Computed values

With LDA on r2SCAN+rVV10 geometries, we obtain for a shorted capacitor of polar (Pca21) Hf0.5Zr0.5O2 (111) between Ru(0001) electrodes (6 cation planes thick, ordered alloy, hcp Ru strained to fit the film, abrupt single-domain model, polarization counted from cubic fluorite, polarized from bottom to top, with one added O atom just above cation plane 1 from the bottom (by its place in the cubic fluorite), one per 45 Å², neutral cell) (remark: not checked against measurements; the defect is spread over several sites) a formation energy of the added O (relative to O2 at 0 K, uncorrected) of -2.26 eV.